Computed values

r2SCAN+D3(BJ) predicts that Sn₃S₄Se₂ (C2/m, monoclinic) (uniaxial ε_[010] = -4.5%, ε⊥ = 0) has an average distance from each atom to its closest neighbor of 2.573 Å, a minimum first-shell coordination distance d_min of Se of 2.641 Å and a maximum first-shell bond length around selenium of 2.702 Å.